Calculated properties

| Compound | Case | Theory | Remark | Length of the new H-O bond in the product [Å] | Length of the new Ge-Si bond in the product [Å] |
|---|---|---|---|---|---|
| dehydrated a-SiO<sub>2</sub> (1.4 free OH nm⁻², strained and exposed Si) | reaction GeH4 → GeH3* + H* (with the H going to the surface's O, opening one of the surface's Si-O bonds), 1.45 nm² cell | r2SCAN+rVV10 | one patch of a glass that a learned potential made; the slab has a lower form | 0.97 | 2.35 |